At the PBEsol level, Sc2NbSi2 in P4/mbm, No. 127 shows a bulk resistivity at room temperature of 33.0 uOhm cm.